ordered In0.8Al0.2Sb (100) surface (space group Imm2), 9.1 Å film / PBE / electron affinity: 3.66 eV
CoPd (space group R-3m), (10-10) surface, 4.6 Å film / PBEsol / density of states within about 0.2 eV of the Fermi level: 1.278 states/eV per atom / spin polarisation near the Fermi level: -75.46 % / largest spin moment on one atom: 2.046 μB
Ga3SbS4 (100) surface (space group I4/mmm), 13.7 Å film / PBE / surface energy: 0.13 J/m2
Cu3AgO2 (space group R-3m) / MACE-MPA-0 (machine-learned potential) / volume: 14.5 Å³/atom